| compound | symmetry | case | method | result |
|---|---|---|---|---|
| Ti₂CoMg intermetallic | #216 | at the lattice parameters of Mn₂CoMg | PBEsol+DMFT | highest long-lived on-site d-electron moment in the paramagnetic (PM) phase 0.731 μ_B; instantaneous d-shell moment (maximum over sites) 1.830 μ_B; quasiparticle mass renormalization 1.496 |
| Mn₂Rh₃Sb (manganese rhodium antimonide) | #164 | - | PBEsol+DMFT | highest long-lived on-site d-electron moment in the paramagnetic (PM) phase 3.955 μ_B; instantaneous d-shell moment (maximum over sites) 4.052 μ_B |